First-principles data

AsCd2H [#123]; GGA-PBEsol; cell volume per atom: 17.8 Å³ per atom